Computed values

vdW-DF-cx predicts that BaBi₃Na₂O₁₃Tc (P3̄, no. 147) has a ΔHf of -1.46 eV per atom. r2SCAN gives TlBiMoO5 (P-1) a ΔHf of -1.62 eV per atom. r2SCAN+rVV10 predicts that Ba₂O₁₂Sb₂Sr₂TiZn (R3̄, no. 148) has a ΔHf of -2.68 eV per atom. HSE06 predicts that GaNaTe₂ (I4/mcm, no. 140) has a ΔHf of -0.70 eV per atom. r2SCAN+U predicts that Co₂CuHO₄ (P321, no. 150) (nonmagnetic calculation) has a ΔHf of -1.12 eV per atom. r2SCAN+rVV10 predicts that CuInS₄Ti (P4₁22, no. 91) has a ΔHf of -1.01 eV per atom. r2SCAN gives Ir₃Pd₂₇Y₁₀ (I4/m, no. 87) a ΔHf of -0.81 eV per atom. r2SCAN+rVV10 predicts that Rb₂SnTe₄Zn (I4̄2m, no. 121) has a ΔHf of -0.78 eV per atom. HSE06 predicts that GaO₆Sc₃ (Ia3̄, no. 206) has a ΔHf of -3.25 eV per atom. r2SCAN predicts that Li6Rh4Pt8Ge3Si3 (C2/m) has a ΔHf of -0.72 eV per atom. r2SCAN gives CN₆Ti₄ (Immm, no. 71) a ΔHf of -1.35 eV per atom. r2SCAN+rVV10 predicts that Ca₃O₈Rb₄W (P6₃/mmc, no. 194) has a ΔHf of -2.46 eV per atom. r2SCAN gives BaHf₆La₂N₉ (C2/m, no. 12) a ΔHf of -1.76 eV per atom. r2SCAN gives AlW3N6 (P63/mcm) a ΔHf of -0.46 eV per atom. HSE06 predicts that CaGa₁₂O₁₉ (P6₃mc, no. 186) has a ΔHf of -2.01 eV per atom. r2SCAN predicts that C₃SiTa₂ (P3̄m1, no. 164) has a ΔHf of -0.26 eV per atom. r2SCAN predicts that Mn₃Ru₆SbSn₂ (P3̄m1, no. 164) has a ΔHf of -0.24 eV per atom. r2SCAN+U gives Fe₁₅GdInO₄₈Si₁₅ (P1, no. 1) a ΔHf of -2.49 eV per atom. r2SCAN gives GeNb₁₈S₃₆Sc₅ (P312, no. 149) a ΔHf of -1.53 eV per atom. r2SCAN+rVV10 predicts that Bi₂Nb₅O₄ (I4/mmm, no. 139) has a ΔHf of -1.54 eV per atom. r2SCAN predicts that As₂CsPd₂ (I4/mmm, no. 139) has a ΔHf of -0.51 eV per atom. r2SCAN+rVV10 gives InO₄V (P1̄, no. 2) a ΔHf of -2.29 eV per atom. r2SCAN predicts that Cu₄O₅W (I4, no. 79) has a ΔHf of -1.19 eV per atom. r2SCAN gives As₂BaCu₂ (I4/mmm, no. 139) a ΔHf of -0.61 eV per atom.